Calculated properties

r2SCAN+rVV10 predicts that AlCl3 adsorbed on bare tetragonal SrTiO3(001), SrO-ended (coverage 0.83 per nm², intact) (remark: the real surface's reconstruction is left out) has a shortest Cl-Sr bond length between adsorbate and surface of 3.05 Å, a shortest Al-O bond length between adsorbate and surface of 1.71 Å and a largest Al-Cl bond length change upon adsorption of 0.105 Å.